Calculated properties

Calculations on ScIrGa2 (No. 63) (ε_[010] = +1.5%, uniaxial) with vdW-DF2 yield a V/N of 19 Å³ per atom.
Calculations on Ca3Al2Se6 (No. 146) with r2SCAN+rVV10 yield a V/N of 28 Å³ per atom.
Calculations on NbVRh2Pt2Zn2 (No. 21) with GGA-PBEsol (remark: doubtful: it relaxed to a cell whose proportions differ from the given one's by over 8%) yield a V/N of 14 Å³ per atom.
Calculations on ordered Hg0.5Zn0.5SiBi2 (No. 82) with HSE06 yield a V/N of 32 Å³ per atom.